TASK on r²SCAN geometries run on ZnO (space group P63mc) doped with 2.6×10²¹ cm⁻³ Mo (6.25% of the Zn sublattice), neutral dopants repeated periodically, r2SCAN lattice constants of the undoped host, site symmetry m (Cs), SOC neglected (remark: not checked against measurements; another form is close in energy, and other methods may prefer it; dopant states pin the Fermi level, so the carrier count is an estimate) finished: atom-projected weight of Mo at the conduction band edge EC = 20 %, exchange splitting of the conduction band minimum (minority minus majority spin) = 0.240 eV